BiAsS3 (space group No. 62) / r2SCAN + spin-orbit coupling / r2SCAN-calculated gap including spin-orbit effects 0.36 eV
LaGaF6 (space group R-3m) / r2SCAN + spin-orbit coupling / r2SCAN-calculated gap including spin-orbit effects 5.74 eV